Simulation summary

We ran r²SCAN+U on CoRh$_5$V$_6$O$_{24}$ (No. 1) and found that its density is 5.65 g/cm³, its energy above competing phases is 32 meV/atom and its states at Fermi level is 0.22 per eV per atom.
We ran r²SCAN on X1-neodymium monosilicate and found that its density is 5.95 g/cm³ and its energy above competing phases is -56 meV/atom.
We ran r²SCAN on MgCuP7 (P213) and found that its density is 2.87 g/cm³, its energy above competing phases is 92 meV/atom and its cohesive energy is 3.46 eV/atom.
We ran GGA-PBEsol on YZnSn (No. 194) and found that its density is 6.79 g/cm³, its energy above competing phases is -42 meV/atom and its states at Fermi level is 0.17 per eV per atom.
As measured, CuSe (P63/mmc) has a cohesive energy of 603 kJ/mol (heats of formation). As measured, CuSe (klockmannite (α), P63/mmc) has a density of 5.99 g/cm³. When copper(II) selenide (No. 129) is calculated with r²SCAN, the density is 6.04 g/cm³, the cohesive energy is 3.34 eV/atom and the states at Fermi level is 0.711 per eV per atom.
When NbV$_3$O$_{10}$ (No. 85) is calculated with r²SCAN+U, the density is 3.77 g/cm³ and the energy above competing phases is 19 meV/atom.
When LiIn$_2$Ga$_4$ (No. 69) is calculated with r²SCAN, the density is 5.94 g/cm³, the energy above competing phases is 89 meV/atom, the cohesive energy is 2.59 eV/atom and the states at Fermi level is 0.28 per eV per atom.
Experiment gives Mg2Si (cubic, Fm-3m) a density of 1.94 g/cm³ (298 K). We ran r²SCAN on magnesium silicide (No. 148) and found that its density is 1.76 g/cm³, its energy above competing phases is 211 meV/atom, its cohesive energy is 2.69 eV/atom and its states at Fermi level is 0.44 per eV per atom.
When Ho$_5$Si$_3$C (No. 193) is calculated with r²SCAN, the density is 7.88 g/cm³, the energy above competing phases is 33 meV/atom and the states at Fermi level is 0.71 per eV per atom.
When Bi$_4$Ta$_6$Nb$_{12}$O$_{13}$ (No. 123) is calculated with r²SCAN, the density is 9.76 g/cm³, the energy above competing phases is 65 meV/atom, the cohesive energy is 6.47 eV/atom and the states at Fermi level is 0.39 per eV per atom.
When Zn$_{19}$Ta$_{14}$Te$_{18}$S$_4$ (No. 115) is calculated with r²SCAN, the density is 7.24 g/cm³, the energy above competing phases is 85 meV/atom, the cohesive energy is 3.92 eV/atom and the states at Fermi level is 0.19 per eV per atom.
We ran r²SCAN on Ta2ZnC (P63/mmc) and found that its density is 12.82 g/cm³, its energy above competing phases is 79 meV/atom, its cohesive energy is 6.70 eV/atom and its states at Fermi level is 0.23 per eV per atom.